Simulation summary

According to evGW@r²SCAN, Mg2ZnO3 (P-6m2) (+2% biaxial strain in the (0001) plane) has a theoretical band gap of 4.75 eV.

At the HISS level, Ti3Ir2CuGa2Al (Amm2, no. 38) shows a density of states within about 0.2 eV of the Fermi level of 0.257 states/eV per atom.

At the DFT-r2SCAN level, AuAlS2 (R-3m, no. 166) ((0001) plane strained biaxially by -1%) shows a volume of 19.0 Å³/atom.

According to DFT-PBEsol, trinickel silicide (P6_3/mmc, no. 194) has a volume of 10.4 Å³/atom.